First-principles data

Q: What does GGA-PBEsol give for ordered Sn₀.₂₅Si₀.₇₅ [P3m1, No. 156] (at 3 gigapascals)?
A: The volume is 22 Å³ per atom.